Computed values

We ran r2SCAN on SnGa5Ac3O14 in P321, no. 150 and found that its conduction-band effective mass is 0.35 m_0. When calcium carbonate (CaCO3) in P321, no. 150 is calculated with r2SCAN, the conduction-band effective mass is 2.10 m_0. We ran r2SCAN on BiAcOS2 in P4/nmm, no. 129 and found that its conduction-band effective mass is 0.23 m_0. We ran r2SCAN+U on dicobalt diphosphate (Co2P2O7) in P-1, no. 2 and found that its conduction-band effective mass is 29.00 m_0.